DFT results

amorphous Si3N4 with 4.3 NH2 and 4.3 NH per nm², surface Si atom (bonded to 5 N; 3.0 Å below the adsorbate-free surface's top heavy atom) beside reacted benzaldehyde (inserted into a surface Si-N bond), coverage 0.86 per nm²; r²SCAN on r²SCAN+rVV10 geometries (remark: one small patch, and a learned potential made the glass; the surface is metastable, as it has a lower form; other products may be lower); Bader charge on Si in the ground state: 3.08 e; Si Bader charge (core-hole state, incl. hole charge): 2.92 e
quartz (SiO₂) (P3₂21), oxygen–oxygen complex (Oᵢ–Oᵢ), charge -2, atom: Si with 5 O at 1.67 to 1.76 Å, 1.5 Å from the defect; DFT-r2SCAN; ground-state Bader charge of Si: 3.24 e; Bader charge difference Δq of Si (defective minus pristine crystal): 0.01 e
Si2N2O (Cmc21), vacancy of Si, charge -4, atom: Si with 2 N at 1.59 to 1.77 Å and 2 O at 1.69 to 1.71 Å, part of the defect; DFT-r2SCAN; ground-state Bader charge of Si: 3.13 e; Bader charge difference Δq of Si (defective minus pristine crystal): 0.00 e
Si(100)-(2×1) with two H atoms per dimer, one at each end, surface Si atom (bonded to 3 Si, and to Si of the adsorbate; level with the adsorbate-free surface's top heavy atom) beside the adsorbed product of the step Si-H* + Si(OEt)4 → Si-Si(OEt)3* + EtOH, surface concentration Γ = 0.85 nm⁻²; r²SCAN on r²SCAN+rVV10 geometries (remark: the product may have lower forms); Bader charge on Si in the ground state: 0.04 e; Si Bader charge (core-hole state, incl. hole charge): -1.49 e
bare CoSi2(111), ending in a Si-Co-Si trilayer, surface Si atom (bonded to 3 Co and 3 Si, and to C of the adsorbate; level with the adsorbate-free surface's top heavy atom) beside reacted ZnMe2 (split into CH3Zn (on Co) and CH3 (on Si)), coverage 0.91 per nm²; r²SCAN on r²SCAN+rVV10 geometries (remark: other products may be lower); Bader charge on Si in the ground state: 1.07 e; Si Bader charge (core-hole state, incl. hole charge): 0.02 e
clean NiSi(010) slab (Miller indices referred to the Pnma cell with b shortest), surface Si atom (bonded to 4 Ni, and to S of the adsorbate; level with the adsorbate-free surface's top heavy atom) beside reacted MeSH (split into CH3S (on Si) and H (on Si)), surface concentration Γ = 0.89 nm⁻²; r²SCAN on r²SCAN+rVV10 geometries (remark: the thin slab distorts; the surface is metastable, as it has a lower form; other products may be lower); Bader charge on Si in the ground state: 0.72 e; Si Bader charge (core-hole state, incl. hole charge): -0.10 e
amorphous InGaZnO₄ with 6.9 OH groups/nm², Si atom (bonded to 3 H and N, and to O of the surface) of intact adsorbed SiH3(NMe2), surface concentration Γ = 0.86 nm⁻²; r²SCAN on r²SCAN+rVV10 geometries (remark: one small patch, and a learned potential made the glass; the surface is metastable, as it has a lower form; partly dissociated, with a bond stretched by over 18%); Bader charge on Si in the ground state: 2.80 e; Si Bader charge (core-hole state, incl. hole charge): 2.14 e; screening electrons gained by the adsorbate with the core hole (Bader count, which overstates charge transfer): 0.26
4H-SiC (P6₃mc), interstitial silicon (Siᵢ), 4H polytype, charge -2, on the Si site with 4 C at 1.88 to 1.89 Å, atom: Si with 2 C at 1.83 to 1.90 Å and 4 Si at 2.03 to 2.56 Å, part of the defect; DFT-r2SCAN (remark: leaves out electrons in basins with no nucleus); ground-state Bader charge of Si: 1.52 e